T-phase (P42/nmc) Hf0.5Zr0.5O2 (100) film with 8 layers of metal ions and vacuum on both sides, 3.6 × 3.6 × 5.2 Å cell setting, Hf/Zr ordered in alternate layers, 3 O removed per 37 Å² of each surface and 2 F added per atom removed by LDA on r2SCAN+rVV10 geometries (remark: not checked against measurements; it may have no barrier to the lower form; only metastable) -> surface energy γ (mean of both faces, relative to the crystal and free HF and H2O at 0 K) -0.8 J/m2, energy measured from bulk monoclinic (P21/c) and reservoirs of free HF and H2O at 0 K -154.8 meV per cation, vacuum-level difference ΔE_vac between the two sides (absolute value) 0.60 eV
slab model of the antipolar orthorhombic Pbca HfO2 (100) surface (free-standing, 6 cation layers), indices based on a 10.0 × 5.2 × 5.0 Å unit cell, 2×1 in-plane supercell, no adsorbates by HSE06 on r2SCAN+rVV10 geometries (remark: not checked against measurements) -> surface energy γ (mean of both faces) 1.8 J/m2, excess energy over the monoclinic bulk crystal (space group P21/c) 538.0 meV per cation, E_rel of the parent crystal (reference: bulk monoclinic P21/c) 57.8 meV per cation, vacuum-level difference ΔE_vac between the two sides (absolute value) 0.00 eV
a free-standing (100) film of 6 cation layers cut from polar orthorhombic (Pca21) ZrO2, polar axis c, with 1 H2O taken up on each face per 26 Å² cell by PBEsol on r2SCAN+rVV10 geometries (remark: the same calculation in r2SCAN+rVV10 missed its lab check) -> surface energy γ (mean of both faces, relative to the crystal and free H2O at 0 K) 0.3 J/m2, E_ads per H2O on the clean slab (negative if exothermic) -1.818 eV
freestanding anatase (I41/amd) TiO2 (100) slab with 8 cation layers, 2×1 cell, with 4 × (O replaced by 2 F) on each face per 72 Å² cell by r2SCAN+rVV10 (remark: not checked against measurements) -> surface energy γ (mean of both faces, relative to the crystal and free HF and H2O at 0 K) -0.5 J/m2, reaction energy relative to the bare film per O replaced by 2 F, consuming HF and releasing H2O (negative if favorable) -1.636 eV, vacuum-level difference ΔE_vac between the two sides (absolute value) 0.00 eV, shift in bulk-based ionization potential from the bare-slab value (averaged over both surfaces) 2.29 eV